Calculated properties

Formula & Symmetry & Functional & Result & experimental value \\
\hline
RbLi2YF6 & P4/mmm & r2SCAN meta-GGA & calculated density 4.46 g/cm³; formation energy with respect to competing phases 112 meV per atom; E$_{coh}$ per atom 4.88 eV/atom & - \\
α-cristobalite GeO2 & P41212 & r2SCAN meta-GGA & calculated density 3.94 g/cm³; formation energy with respect to competing phases 72 meV per atom; E$_{coh}$ per atom 4.93 eV/atom & GeO2 (tetragonal, P42/mnm): cohesive energy = 4.9919 eV per atom (0 K); GeO2 (α, tetragonal, P42/mnm): density = 6.239 g/cm³ (293 K) \\
MnVTe2 & P-3m1 & r2SCAN meta-GGA & calculated density 6.32 g/cm³; E$_{coh}$ per atom 3.70 eV/atom & - \\
MnAuS$_{2}$O$_{8}$ & P$\bar{1}$, triclinic & r2SCAN+U & average volume per atom 13.4 Å³ per atom & - \\
HgSiO$_{3}$ & Pnma, orthorhombic & r2SCAN meta-GGA & calculated density 6.48 g/cm³; formation energy with respect to competing phases 46 meV per atom; E$_{coh}$ per atom 4.66 eV/atom & - \\
AlCuCs$_{2}$Cl$_{6}$ & C2, monoclinic & DFT (PBE) & magnetic moment 0.00 Bohr magnetons per atom & - \\
BaO & P4/nmm, tetragonal & r2SCAN meta-GGA & magnetic moment 0.00 Bohr magnetons per atom & - \\
SrPa2O6 & Fddd & r2SCAN meta-GGA & E$_{form}$ -3.86 eV/atom & - \\
BeLi$_{3}$RbO$_{3}$ & Aem2, orthorhombic & r2SCAN meta-GGA & average volume per atom 10.8 Å³ per atom & - \\
GaHgBS$_{4}$ & I$\bar{4}$, tetragonal & the RPA on the volume (on PBEsol's orbitals) & RPA equilibrium volume 19.06 Å³ per atom & - \\
TiNbCSe & Pnma & DFT (PBE) & E$_{form}$ -0.90 eV/atom & - \\
V$_{5}$Se$_{4}$ & I4/m, tetragonal & r2SCAN meta-GGA & maximum local magnetic moment 2.11 Bohr magnetons; saturation magnetisation μ_0M_s 0.00 T; absolute spin polarisation at the Fermi level 0.0 % & - \\